Calculated properties

BeH2 in P42/mnm; a fit to the RPA's screening (on r2SCAN's bands); reciprocal screening length: 1.31 Å⁻¹
HfW2O8 in P-31c; r2SCAN+rVV10; volume: 15.1 A^3/atom
Sb2S3 in R-3m; r2SCAN+rVV10 (remark: without LO-TO splitting); ω_max(Γ): 291 cm-1
Sc6WO12 in R-3; hybrid DFT (HSE06); theoretical bandgap energy: 4.68 eV